Calculated properties

[r²SCAN] cubic GaLu3N (#221), (310) face: surface energy σ = 1.52 J/m²
[perturbation theory (r²SCAN)] monoclinic Te8S (#5), temperature: 600, bands: hse06, carriers: holes, doping: 19: AMSET input high-frequency relative permittivity = 17.4
[BSE on r²SCAN] rhombohedral NOF3 (#160): X-ray linear dichroism (XLD) at the fluorine K edge = 3.19 Mb, Bethe-Salpeter exciton binding energy Eb of the first F 1s absorption peak = 7.4 eV
[r²SCAN] TiV4GeB2 (I4/mcm): density ρ = 6.05 g/cm^3, energy above the lowest-energy combination of other phases = 137 meV/atom, Fermi-level density of states = 0.54 per eV per atom